Simulation summary

[r2SCAN+rVV10] CaCdSi2O4(OH)4 [P1]: enthalpy of formation = -2.17 eV per atom
[r2SCAN+U] 1:2 ordered perovskite barium cobalt niobate: enthalpy of formation = -3.06 eV per atom